{"formula": "Si₂H₆ on unpassivated hexagonal La₂O₃(0001)", "case": "adsorbed as the whole molecule, 0.83 per square nanometre", "xc": "RPBE-D3//r²SCAN+rVV10", "remark": "not checked against measurements; at best metastable, as a reacted form is lower in r2SCAN+rVV10", "adsorption energy (negative if bound) [eV]": -0.28}
{"formula": "the aqueous conversion of [Hg(C2H7NO)(OH)]⁺ (T-shaped, singlet, ligand bound by 1 alcohol OH and 1 amine N, protonated at coordinated alcohol O) to [Hg(C2H7NO)(OH)(H2O)2]⁺ (seesaw, singlet, ligand bound by 1 amine N, protonated at alcohol O)", "case": "balanced by liquid water; ligand, in any protonation state: ethanolamine", "xc": "ωB97M-V/SMD//B3LYP-D4 with 12 explicit outer waters and a learned potential's vibrations", "remark": "not checked against measurements; unsure by about 10 kJ/mol", "ΔG° at 25 °C [kJ/mol]": 7.0}
{"formula": "polar orthorhombic hafnium dioxide", "sg": "Pca2₁, #29", "case": "aluminum-silicon pair (Al_{Hf}–Si_{Hf}), ground-state configuration in each charge state", "xc": "HSE06", "remark": "not checked against measurements", "minimum eigenvalue of the elastic dipole tensor P(q = -1), electron chemical potential at the VBM (positive for a defect that expands the host) [eV]": -13.5, "elastic dipole P_mid (intermediate eigenvalue, positive for outward expansion of the crystal), charge -1, EF = VBM [eV]": 5.0, "largest elastic dipole eigenvalue at charge -1, Fermi energy at the valence-band maximum (positive if the lattice expands) [eV]": 13.9}
{"formula": "Mg-substituted SrZrO₃ perovskite (1 Mg replacing Zr, 1 O vacancy, 8-f.u. cell)", "case": "zero-stress geometry in P1, lowest-energy atomic arrangement found, axes chosen so that apc ≤ bpc ≤ cpc", "xc": "LDA", "remark": "the same calculation in PBEsol on the r2SCAN+rVV10 structure missed its lab check", "optical dielectric constant along the a axis": 4.49, "high-frequency dielectric constant along b": 4.47, "optical-frequency dielectric constant for E ∥ c": 4.48}
{"formula": "wurtzite AlN", "sg": "P63mc", "case": "Sc on Al's site next to interstitial H, charge -1", "xc": "r2SCAN", "net atomic charge from Bader analysis for one N atom 3.5 Å from the center of the defect [e]": -2.40, "net atomic charge from Bader analysis for one Al atom 3.5 Å from the center of the defect [e]": 2.40}
{"formula": "interstitial Si near the interface of SiO2 on Si(001) (model 3)", "case": "4.2 Å into the amorphous SiO2 from interface 1, bonded to 4 O at charge +2, bonded to 3 O + 1 Si at charge 0", "xc": "HISS", "remark": "one site in one model; the defect moves or rebonds away from this site; the same calculation in HSE06 missed its lab check", "disproportionation energy U_eff for 2 D^q → D^(q+1) + D^(q−1), q = +1 [eV]": 0.90}
{"formula": "H-Si(100) surface (2×1, 1 H on each dimer atom)", "case": "etch step H2O2(g) → H2O (near the surface, with no covalent bond to it) + O (on the site's neighbour Si and a further Si), with the surface's Si-Si and As-Si parted (the first reaction of H2O2 near the Si-Si back bond of (*Si)2(*SiH)SiH; doped with As; As in place of a subsurface Si, two bonds from the site), supercell cross-section 1.18 nm²", "xc": "r²SCAN+rVV10", "remark": "a state is metallic, and so sensitive to the k-mesh", "change Δp in the outward component of the cell's electric dipole moment from the starting surface to the activated complex [e Å]": -0.16}
{"formula": "the reaction Zr(CH3CH(CH2)CH3)I3* + H* → ZrI3* + CH3CH(CH3)CH3* on Al-terminated D023-ZrAl3(110)", "xc": "harmonic transition-state theory on r²SCAN+rVV10//rev-vdW-DF2", "remark": "the same calculation in rev-vdW-DF2 missed its lab check on barriers", "log10 of the forward rate coefficient in s⁻¹ per surface site at 200 °C, for unit coverages of the reactants": 5.4, "log10 of the forward rate coefficient in s⁻¹ per surface site at 300 °C, for unit coverages of the reactants": 6.8, "log10 of the forward rate coefficient in s⁻¹ per surface site at 400 °C, for unit coverages of the reactants": 7.8, "base-10 logarithm of the per-site reverse rate constant in s⁻¹ at 300 °C and unit coverages": 6.1}
{"formula": "GaP (F-43m) with 6.25% of the P atoms replaced by Si (1.5×10²¹ cm⁻³)", "case": "neutral dopants arranged periodically, fixed undoped r2SCAN cell, without spin-orbit interaction", "xc": "LAK on r²SCAN geometries", "remark": "the same calculation in HSE06 missed its lab check", "calculated shift in band-gap energy when the undoped host is given as many holes, balanced by a uniform negative background charge [eV]": 0.042, "Drude effective mass of the pure host with as many valence-band holes on a homogeneous negative background [mₑ]": 0.514, "ħω_p (unscreened, undoped host with jellium background, equal hole density) [eV]": 2.03}
{"formula": "bare Ge(100) p(2×2) surface with tilted dimers", "case": "O atom (bonded to H and C; donating an H bond to O) of intact adsorbed hexafluoroacetylacetone (enol), coverage 0.78 × 10¹⁴ cm⁻²", "xc": "r²SCAN+rVV10", "O-H bond distance [Å]": 0.97, "O-C bond distance [Å]": 1.42, "H···O distance of the donated hydrogen bond [Å]": 2.11, "height relative to the topmost heavy atom of the surface before adsorption [Å]": 1.8}
{"formula": "gallium(III) nitride (GaN)", "case": "beryllium-lithium pair (Be_{Ga}–Liᵢ), charge 0, atom: N with 1 Be at 1.70 Å and 3 Ga at 1.94 to 1.95 Å, 1.7 Å from the defect", "xc": "PBEsol ΔSCF on r²SCAN geometries", "remark": "such values missed their lab check", "N 1s binding energy shift with respect to the pristine bulk [eV]": -0.33}
{"formula": "gaseous Fe(OH)(Me-amd)", "case": "name: (N,N'-dimethylacetamidinato)(hydroxo)iron", "xc": "G0W0@ωB97X-D3(BJ)//ωB97X-D3(BJ)", "remark": "not checked against measurements", "IE of occupied level 1, numbered from the top with degenerate levels merged [eV]": 7.7, "IE of occupied level 2, numbered from the top with degenerate levels merged [eV]": 8.0, "IE of occupied level 3, numbered from the top with degenerate levels merged [eV]": 8.0, "IE of occupied level 4, numbered from the top with degenerate levels merged [eV]": 9.1, "IE of occupied level 5, numbered from the top with degenerate levels merged [eV]": 9.7, "IE of occupied level 6, numbered from the top with degenerate levels merged [eV]": 10.1}
{"formula": "gold (Au)", "sg": "Fm3̄m, #225", "case": "Co on Au's site at the 1/2⟨110⟩ 60° dislocation, b = 1/2⟨110⟩, line direction ⟨110⟩, slip plane (111), defect spacing of 8.7 Å along the line", "xc": "PBEsol", "shortest interatomic distance to Co in the bulk crystal [Å]": 2.82, "Lowdin charge of Co, bulk [e]": 0.26, "Hirshfeld magnetic moment of Co in the bulk [Bohr magnetons]": 1.73}
{"formula": "germanium at the Σ3 (110) twist boundary in body-centered cubic molybdenum", "case": "replacing Mo at the most open boundary site, coverage of one solute atom per 0.84 nm²", "xc": "r2SCAN", "remark": "this method missed its lab check", "segregation energy from substitutional solution in bulk molybdenum (negative when the solute is bound) [eV]": 0.01}
{"formula": "gallium(III) arsenide (GaAs)", "case": "beryllium-sulfur pair (Be_{Ga}–S_{As}), C3v-symmetric defect, net charge 0", "xc": "RPBE at r²SCAN's lattice", "bond length r(Be–S) at the defect centre (64-site cell, one-point Brillouin-zone sampling) [Å]": 2.227}
{"formula": "threefold-coordinated Si with a dangling bond and three Si neighbours near the interface of SiO₂ with Si₀.₇₅Ge₀.₂₅(001) pseudomorphically strained to Si", "case": "0.8 Å into the Si0.75Ge0.25 from interface 2, total charge +1, reaction: Si-H → H in one of that atom's back bonds", "xc": "HSE06", "remark": "one path at one site in one model; the products have a lower arrangement; this method missed its lab check", "Ea,rev [eV]": 0.25}
{"formula": "hafnium zirconate (HfZrO₄)", "sg": "Pc, #7", "case": "lanthanum-vacancy pair (La_{Hf}–V_{O}), polar orthorhombic phase, Hf and Zr in alternate (001) planes, charge -3, on the O site with 2 Hf at 2.04 to 2.13 Å and 1 Zr at 2.17 Å, atom: O with 2 Zr at 2.09 to 2.24 Å, 1 Hf at 2.14 Å and 1 La at 2.52 Å, 2.5 Å from the defect", "xc": "r2SCAN", "remark": "the vacancy's electrons may be shared out unevenly", "QTAIM atomic charge of O in the ground state [e]": -1.35, "Δq_Bader(O) relative to the pristine bulk [e]": -0.01}
{"formula": "H₂O₂ adsorbed on a (111) rhodium surface already carrying 1.9 ethylcyclopentadienyl ligands per square nanometer", "case": "cell cross-section 1.57 nm^2", "xc": "RPBE//rev-vdW-DF2", "remark": "the same calculation in rev-vdW-DF2 missed its lab check on clean surfaces; an adsorbed state may be short-lived; the clean surface's cell may differ in width", "E_ads − E_ads(clean surface), positive if weaker [eV]": -0.21}
{"formula": "amorphous In-Ga-Zn-O (In:Ga:Zn = 5:1:3)", "case": "metal with a share of the trapped electrons at interstitial H (charge -1; with two electrons trapped on metals)", "xc": "LAK ΔSCF on r²SCAN geometries", "remark": "not checked against measurements; a learned potential made the glass; most sites may ionize in a larger cell; some sites aren't minima in HSE06; most sites include a lasting rearrangement of the glass; most sites are probably less stable than at charge +1", "In 3d binding energy shift scatter (1σ, 32 sites where the selected atom is In) [eV]": 0.29}
{"formula": "reaction MoF₆(g) + 14/3 SiH₃Cl(g) → MoSi₂(s) + 7/6 SiCl₄(g) + 3/2 SiF₄(g) + 7 H₂(g)", "xc": "rev-vdW-DF2", "remark": "this method missed its lab check, putting depositions too far uphill", "ZPE-uncorrected reaction energy (electronic energies only) [eV]": -8.26, "free energy of reaction, ΔGr, at 200 °C and a partial pressure of 1 bar for each gas [eV]": -10.05, "free energy of reaction, ΔGr, at 300 °C and a partial pressure of 1 bar for each gas [eV]": -10.38, "free energy of reaction, ΔGr, at 400 °C and a partial pressure of 1 bar for each gas [eV]": -10.72}
{"formula": "amorphous In-Ga-Zn-O (In:Ga:Zn = 2:3:1)", "case": "Ga atom (neighbours O at 1.78, 1.85, 1.89 and 1.89 Å; nearest metal In at 3.09 Å; 2.41 Å from the defect) at an O vacancy (charge +1; the missing O was bonded to 1 In and 2 Ga; nearest metals In at 1.4 Å, Ga at 2.0 Å, Ga at 2.4 Å, In at 3.3 Å and Zn at 3.5 Å)", "xc": "LAK on r²SCAN geometries", "remark": "not checked against measurements; a learned potential made the glass; the isotropic part lacks core polarization; this form is never the stable one in HSE06", "A_iso(⁶⁹Ga) [MHz]": -15.7, "⁶⁹Ga principal HFCC (smallest in magnitude) [MHz]": -15.0, "⁶⁹Ga hyperfine coupling Ayy (intermediate-magnitude principal value) [MHz]": -15.2, "⁶⁹Ga hyperfine coupling Azz (largest-magnitude principal value) [MHz]": -17.0}
{"formula": "OH-terminated amorphous InGaZnO₄ (6.9 OH nm⁻²)", "case": "band of the antisymmetric deformation of CH3 bonded to Sn (6 modes per cell) at the reacting site before the step O-SnMe3* + H2O → O-SnMe2(OH)* + CH4 (earlier: SnMe4 binds at O-H and loses Me as CH4), supercell cross-section 1.2 nm²", "xc": "r²SCAN+rVV10", "remark": "such values missed their lab check in r2SCAN+rVV10; one small patch, and a learned potential made the glass", "harmonic wavenumber of the lowest mode in the band [cm⁻¹]": 1429, "ω_harm (highest mode of the band) [cm⁻¹]": 1458, "vibrational wavenumber (harmonic, probing field normal to the surface) [cm⁻¹]": 1448, "harmonic IR band position for light polarized parallel to the surface [cm⁻¹]": 1436}
{"formula": "antiferrodistortive strontium titanium oxide", "case": "tungsten incorporated on the titanium sublattice (W_{Ti}), charge +1, spin 1/2, about C1 symmetry, nucleus: O with 1 Ti at 1.95 Å, 1 W at 1.97 Å and 2 Sr at 2.74 to 2.76 Å, 1.97 Å from the atom with the most spin", "xc": "r²SCAN on HSE06 geometries", "remark": "some of the distortion may be the host's own", "¹⁷O nuclear quadrupole coupling e²Qq/h [MHz]": -1.41, "net unpaired spin inside the atomic Voronoi polyhedron [electrons]": 0.017}
{"formula": "α-cristobalite SiO₂(101) surface with 4.9 single silanol groups per nm²", "case": "band of the bend of OH bonded to Si (mixed with the Si-O stretch of O bonded to B and Si; Si-O stretch of OH bonded to Si; 2 modes per cell) at the reacting site after the step O-H* + BCl3 → O-BCl2* + HCl, supercell cross-section 1.6 nm²", "xc": "r²SCAN+rVV10", "remark": "such values missed their lab check in r2SCAN+rVV10; the product may have lower forms", "harmonic wavenumber of the lowest mode in the band [cm⁻¹]": 865, "ω_harm (highest mode of the band) [cm⁻¹]": 880, "vibrational wavenumber (harmonic, probing field normal to the surface) [cm⁻¹]": 880, "harmonic IR band position for light polarized parallel to the surface [cm⁻¹]": 874}